Crystal	Space group	Functional	Remark	Mixing enthalpy with respect to Fd3̄m TaCo₂ and Fd3̄m TaNi₂ [meV per atom]
Ni₃CoTa₂	R3̄m, no. 166	GGA-PBEsol	doubtful: the cell and its end members may not have kept one structure	-5.154